DFT results

Q: What does HSE06 hybrid DFT give for Hf on Al's site next to Zr on Al's site in wurtzite AlN (space group P63mc) (charge +1, spin 1/2, about C1 symmetry, nucleus: Zr with 4 N at 2.04 to 2.10 Å, part of the defect and with the most spin) (remark: hardly checked against measurements for such a metal; much of the isotropic part may be the PAW potential's error; the isotropic part is numerically unsure by about 3 MHz; the orbital term is left out, and may be large; the isotropic part lacks core polarization)?
A: The zirconium-91 principal hyperfine coupling (smallest in magnitude) is 3.63 MHz, the ⁹¹Zr hyperfine interaction tensor eigenvalue of second-largest magnitude is 20.4 MHz and the largest-magnitude principal value of the ⁹¹Zr hyperfine tensor is -69.1 MHz.

Task: estimate the HSE06 hybrid DFT result for the complex formed by N substituting for O and N substituting for O in m-zirconia (charge +2, spin 1, on the O site with 3 Zr at a mean 2.09 Å and the O site with 3 Zr at a mean 2.09 Å, about C1 symmetry, nucleus: Zr with 6 O at 2.03 to 2.31 Å and 1 N at 2.35 Å, 3.13 Å from the atom with the most spin) (remark: the ground state is unsure; the isotropic part is numerically unsure by about 3 MHz; the isotropic part lacks core polarization).
Answer: zirconium-91 principal hyperfine coupling (smallest in magnitude) -18.3 MHz, ⁹¹Zr hyperfine interaction tensor eigenvalue of second-largest magnitude -18.5 MHz and largest-magnitude principal value of the ⁹¹Zr hyperfine tensor -29.6 MHz

Q: What does HSE06 hybrid DFT give for the complex formed by a H interstitial and La substituting for Hf in HZO (space group Pc) (polar orthorhombic phase, Hf and Zr in alternate (001) planes, charge +1, spin 1/2, about C1 symmetry, nucleus: Zr with 7 O at 2.02 to 2.30 Å, 4.01 Å from the atom with the most spin) (remark: a lower, rearranged state exists; the isotropic part is numerically unsure by about 3 MHz; the isotropic part lacks core polarization)?
A: The zirconium-91 principal hyperfine coupling (smallest in magnitude) is -9.08 MHz, the ⁹¹Zr hyperfine interaction tensor eigenvalue of second-largest magnitude is -9.29 MHz and the largest-magnitude principal value of the ⁹¹Zr hyperfine tensor is -25.8 MHz.